Computed values

## HfZrO4 (Pc), Y on Zr's site next to a vacancy of O, polar orthorhombic phase, Hf and Zr in alternate (001) planes, charge +2, spin 1/2, on the O site with 1 Hf and 2 Zr at a mean 2.11 Å, about C1 symmetry, nucleus: Zr with 7 O at 2.02 to 2.27 Å, 3.07 Å from the atom with the most spin
r2SCAN on HSE06 geometries results
quadrupole interaction constant eQV_zz/h for zirconium-91: -20.8 MHz
site spin magnetisation (Voronoi-cell integration): -0.007 electrons

## monoclinic ZrO2 (P21/c), Au dopant on a Zr site (Au_Zr), charge 0, spin 1/2, about C1 symmetry, nucleus: Zr with 7 O at 2.06 to 2.25 Å, 4.77 Å from the atom with the most spin
DD-PBE0 on HSE06 geometries results
remark: this charge is never the stable one
quadrupole interaction constant eQV_zz/h for zirconium-91: -32.1 MHz
site spin magnetisation (Voronoi-cell integration): 0.001 electrons

## tetragonal ZrSiO4 (I41/amd), N-P pair (N_O–P_Si), charge -1, spin 1/2, about C1 symmetry, nucleus: Zr with 8 O at 2.20 to 2.32 Å, with the most spin
DFT-HSE06 results
remark: not checked against measurements; this charge is never the stable one
quadrupole interaction constant eQV_zz/h for zirconium-91: -55.7 MHz
asymmetry parameter η: 0.29